DFT results

Calculations on Rb2Pu2ZrTe6 [C2/m] with r2SCAN+rVV10 yield a hole mass (along a) of 0.27 m_e, a hole mass (along b) of 0.71 m_e and a hole mass (normal to the ab plane) of 12 m_e.
With r2SCAN+rVV10, we obtain for BaAgAs [#187] a hole mass (in the ab plane) of 0.15 m_e and a hole mass (along c) of 0.86 m_e.
With r2SCAN+rVV10, we obtain for Cs2Gd6N2Te7 [#12] a hole mass (along b) of 0.16 m_e, a hole mass (at 10° from the normal to the ab plane) of 1.3 m_e and a hole mass (at 10° from a) of 2.4 m_e.
Calculations on Ca2V2O7(O2) [#15] with DFT (r2SCAN) yield a hole mass (at 16° from the normal to the bc plane) of 2.1 m_e, a hole mass (along b) of 27 m_e and a hole mass (at 16° from c) of 28 m_e.
Calculations on Na3Y3MoO8 [#12] with r2SCAN+U yield a hole mass (at 9° from the normal to the ab plane) of 33 m_e.
With r2SCAN+U, we obtain for CsFePaO5 [#15] a hole mass (at 6° from [10−1]) of 2.0 m_e, a hole mass (along b) of 2.5 m_e and a hole mass (at 5° from [101]) of 4.3 m_e.
Calculations on HgNi2Br6 [#162] with r2SCAN+U+rVV10 yield a hole mass (in the ab plane) of 1.4 m_e and a hole mass (along c) of 2.0 m_e.
Calculations on Ba2CdSi2O7 [P-421m] with DFT (r2SCAN) yield a hole mass (in the ab plane) of 4.3 m_e and a hole mass (along c) of 1.6 m_e.
Calculations on WO2F [#7] with r2SCAN+U yield a hole mass (at 2° from a) of 1.3 m_e, a hole mass (along b) of 1.4 m_e and a hole mass (at 2° from the normal to the ab plane) of 6.9 m_e.
Calculations on PbMnPaO6 [C2] with DFT (r2SCAN) yield a hole mass (at 12° from [10−1]) of 4.0 m_e, a hole mass (along b) of 9.1 m_e and a hole mass (at 5° from [101]) of 25 m_e.
With r2SCAN+rVV10, we obtain for C27H27NO4 [#1] a hole mass (at 2° from [1−10]) of 2.4 m_e and a hole mass (at 12° from c) of 24 m_e.
Calculations on TlNdTe2 [#166] with r2SCAN+rVV10 yield a hole mass (in the ab plane) of 0.24 m_e and a hole mass (along c) of 0.19 m_e.
With DFT (r2SCAN), we obtain for CaPt3O6 [#65] a hole mass (along c) of 0.30 m_e, a hole mass (along b) of 20 m_e and a hole mass (along a) of 32 m_e.
With r2SCAN+U+rVV10, we obtain for RbMgCoCl5 [#15] a hole mass (at 4° from a) of 12 m_e, a hole mass (along b) of 14 m_e and a hole mass (at 4° from the normal to the ab plane) of 22 m_e.
With DFT (r2SCAN), we obtain for BiZr3F15 [P-1] a hole mass (at 15° from [1−10]) of 4.1 m_e and a hole mass (at 15° from [110]) of 5.9 m_e.
Calculations on Fr2TeCl4 [#139] with r2SCAN+rVV10 yield a hole mass (in the ab plane) of 13 m_e and a hole mass (along c) of 7.5 m_e.
Calculations on SrCuScTe3 [#11] with r2SCAN+rVV10 yield a hole mass (along b) of 0.23 m_e, a hole mass (at 11° from [101]) of 1.1 m_e and a hole mass (at 6° from [10−1]) of 6.4 m_e.
Calculations on Sn3(PO4)F3 [#146] with DFT (r2SCAN) yield a hole mass (in the ab plane) of 3.3 m_e and a hole mass (along c) of 5.4 m_e.
With DFT (r2SCAN), we obtain for In(SH)S [#31] a hole mass (along c) of 0.82 m_e, a hole mass (along b) of 1.7 m_e and a hole mass (along a) of 3.6 m_e.
Calculations on K2ZrI2Cl4 [#139] with r2SCAN+rVV10 yield a hole mass (in the ab plane) of 2.5 m_e and a hole mass (along c) of 0.82 m_e.
With DFT (r2SCAN), we obtain for K6InF12 [R-3] a hole mass (in the ab plane) of 22 m_e and a hole mass (along c) of 38 m_e.
Calculations on C18H38N4O7 [#5] with r2SCAN+rVV10 yield a hole mass (along c) of 3.9 m_e and a hole mass (along b) of 22 m_e.
With DFT (r2SCAN), we obtain for CuRhF6 [P-31c] a hole mass (in the ab plane) of 5.3 m_e and a hole mass (along c) of 1.7 m_e.
With DFT (r2SCAN), we obtain for Na3Ca2RhO6 [#12] a hole mass (along b) of 7.1 m_e and a hole mass (at 7° from a) of 12 m_e.
Calculations on CsNaTiS3 [#15] with r2SCAN+rVV10 yield a hole mass (at 9° from the normal to the ab plane) of 0.60 m_e, a hole mass (at 9° from a) of 1.1 m_e and a hole mass (along b) of 9.3 m_e.
Calculations on promethium(III) oxide (Pm2O3) [#164] with DFT (r2SCAN) yield a hole mass (in the ab plane) of 2.4 m_e and a hole mass (along c) of 1.1 m_e.
Calculations on ZnVMoO4 [#15] with r2SCAN+U yield a hole mass (at 12° from the normal to the bc plane) of 2.0 m_e, a hole mass (along b) of 2.5 m_e and a hole mass (at 12° from c) of 2.6 m_e.
Calculations on Sr2Sb2Se5 [#46] with r2SCAN+rVV10 yield a hole mass (along b) of 0.083 m_e, a hole mass (along c) of 0.16 m_e and a hole mass (along a) of 0.21 m_e.
With DFT (r2SCAN), we obtain for CdThMo3O12 [P63/m] a hole mass (in the ab plane) of 32 m_e and a hole mass (along c) of 7.4 m_e.
Calculations on K2PdRh2O6 [C2/m] with DFT (r2SCAN) yield a hole mass (along a) of 6.6 m_e, a hole mass (along b) of 6.9 m_e and a hole mass (normal to the ab plane) of 22 m_e.
With DFT (r2SCAN), we obtain for Na2Ba2SrAl4F20 [P21/c] a hole mass (at 6° from the normal to the ab plane) of 15 m_e and a hole mass (at 6° from a) of 22 m_e.
Calculations on Li3Co3FeO8 [C2/m] with r2SCAN+U yield a hole mass (at 16° from the normal to the bc plane) of 3.1 m_e, a hole mass (along b) of 5.1 m_e and a hole mass (at 16° from c) of 6.2 m_e.